DFT results

formula  space group  system  theory  remark  result
CaB4S7  Pmn21  interstitial B  DD-RSH-CAM  further charges may be stable  transition level above valence band (-1/-3) 3.36 eV; transition level below conduction band (-1/-3) 0.82 eV
CMg2Sc2  R-3m  -  r2SCAN  -  nearest neighbours (Sc–C) 2.27 Å; nearest neighbours (Mg–Mg) 3.23 Å
SrLu2O4 (strontium lutetium oxide)  Pnma  interstitial Sr (Sr(i)), at the defect's most favorable μ limit  r2SCAN with HSE06 band edges  further charges may be stable  formation energy with Fermi level at valence band top (charge +2) -1.50 eV
C17H12F4O  P-1  -  r2SCAN+rVV10 shifted to the HSE06 gap  -  Abbe number 10
Cu2IrO9Sr3  P-3m1  -  r2SCAN  -  field gradient Vzz (Ir) -0.38 ×10²¹ V/m²; field gradient's asymmetry (Ir) 0.00
Sr3Be2O5  P21/c  holes  r2SCAN + spin-orbit coupling  -  highest power factor over relaxation time (600 K) 15 ×10¹⁰ W/(m K² s); highest power factor over relaxation time (900 K) 15 ×10¹⁰ W/(m K² s)
film of Pt(111) on LiTaO3(11−20)  -  -  r2SCAN+rVV10  this method failed a lab check: a work of adhesion's change between two substrates  work of separation 1.23 J/m²; work of adhesion (at most twice the metal's surface energy) 1.23 J/m²; contact angle 115 degrees
Fm-3m PbS(100)/I4/m Ga2Te5(121) interface  -  -  r2SCAN+rVV10 with HSE06 band edges  this method missed its lab check  conduction offset (film less substrate) -0.36 eV
Au2SnSr  Pnma  -  r2SCAN  -  quadrupole coupling size (Au) 341 MHz; highest NQR line (Au) 181 MHz
Ca2LaNbO6  Pc  Li replacing Ca (LiCa), lattice site 2a (0.23 0.25 0.75), growth environment most favourable for its incorporation  r2SCAN with HSE06 band edges  -  formation energy with Fermi level at valence band top (charge +1) 0.64 eV
ZnInGaSe2S2  C2  -  r2SCAN  -  rms displacement at 298 K (Zn, a) 0.111 Å; rms displacement at 298 K (Zn, b) 0.117 Å; rms displacement at 298 K (Zn, c) 0.111 Å; rms displacement at 298 K (In, a) 0.103 Å; rms displacement at 298 K (In, b) 0.113 Å; rms displacement at 298 K (In, c) 0.105 Å
BaPdPu2S4  Cmcm  -  r2SCAN  -  band centre from the valence band top (filled shells, Ba 5p) -13.51 eV; band centre from the valence band top (filled shells, Pd 4d) -2.47 eV
AgAuBa2Sb2  P-6m2  197Au Mössbauer parameters  r2SCAN+rVV10  -  quadrupole splitting (Au) 4.39 mm/s; field gradient Vzz (Au) 41.4 ×10²¹ V/m²; field gradient's asymmetry (Au) 0.00
Ac2CeCuS5  Cmc21  -  r2SCAN  -  electrons per atom (filled shells, Ac 5f) 0.4; band centre from the Fermi level (filled shells, Ac 5f) -3.19 eV; electrons per atom (filled shells, S 3p) 4.7; band centre from the Fermi level (filled shells, S 3p) -3.47 eV
AuBaZn  P63/mmc  197Au Mössbauer parameters  r2SCAN  -  quadrupole splitting (Au) 2.78 mm/s; field gradient Vzz (Au) 26.2 ×10²¹ V/m²; field gradient's asymmetry (Au) 0.00
InSr12Zn5  Immm  -  r2SCAN  -  field gradient Vzz (In) -3.76 ×10²¹ V/m²; field gradient's asymmetry (In) 0.77; quadrupole coupling size (In) 70.3 MHz; highest NQR line (In) 11.1 MHz